Calculated properties

1. Nb₂RuTa (space group P4/mmm): r2SCAN first-neighbor distance r(Nb–Ru) 2.77 Å, first-neighbor distance r(Ta–Nb) 2.82 Å